Calculated properties

KSrBiCl6 [P-31c] was studied in r²SCAN + SOC, where its spin splitting ΔE_VB equals 0.00 meV, its valence-band spin-splitting constant equals 0.00 eV Å, its conduction-electron spin splitting equals 0.00 meV and its coefficient α of the linear-in-k spin splitting in the conduction band equals 0.00 eV Å.
Within DFT-r2SCAN, Rh4Si3As [Pm] is found to have an E_form of -0.8 eV atom⁻¹.
Within r²SCAN+U, MnSi(BO3)2 [R-3] is found to have a principal EFG component V_zz at the Mn site of -2.56 ×10²¹ V/m², a η_Q(Mn) of 0.00, a size of the Mn NMR quadrupolar coupling C_Q of 20.4 MHz, a maximum manganese nuclear quadrupole resonance (NQR) frequency of 6.13 MHz, a principal EFG component V_zz at the Si site of 0.065 ×10²¹ V/m² and a η_Q(Si) of 0.03.
CsEuHgSe3 [Cmcm] was studied in r²SCAN+rVV10, where its DOS at E_F with SOC equals 0.51 per eV per atom.
Within DFT-r2SCAN, ZrTi3Mn2 [P4/mmm] is found to have a real part of the dielectric function at 633 nm of 2.8 and an optical dielectric constant (imaginary part, 633 nm) of 23.
Within DFT-r2SCAN, FeRh4Ga3 [P4/mmm] is found to have a logarithmic volume derivative of the magnetic moment of 0.42 and a bulk modulus of 215 GPa.
baddeleyite-type LuOF was studied in DFT-r2SCAN, where its calculated min. direct gap equals 5.29 eV.
C13H12F3N5 [P-1] was studied in DFT-HSE06, where its calculated energy gap equals 3.5 eV.